Calculated properties

r²SCAN run on MAX-phase Zr2InN finished: nearest-neighbour Zr–N distance = 2.27 Å, nearest-neighbour Zr–In distance = 3.12 Å